DFT results

Formula & Case & Theory & Remark & Mo-Mo bond length (min) [Å] & Maximum Mo–Mo bond length [Å] & r(Mo_surf–C_ads) [Å] & r(Mo_surf–Co_ads) [Å] \\
\hline
pristine molybdenum (110) substrate & surface Mo atom (bonded to 10 Mo, and to C and Co of the adsorbate; 0.1 Å above the adsorbate-free surface's top heavy atom; one of 2 alike) beside intact adsorbed CoCp2, θ = 0.89 nm⁻² & r2SCAN+rVV10 & partly dissociated, with a bond stretched by over 18% & 2.64 & 3.34 & 2.51 & 2.53 \\